Task: estimate the r2SCAN+rVV10 result for Ho3SbS6 (space group R3, No. 146).
Answer: mass density 5.43 g/cm³ and signed distance to the hull of all other phases (positive above) 56 meV per atom

Q: What does r2SCAN+U+rVV10 give for LiMnTiI6 (space group P312)?
A: The mass density is 4.80 g/cm³ and the signed distance to the hull of all other phases (positive above) is -3 meV per atom.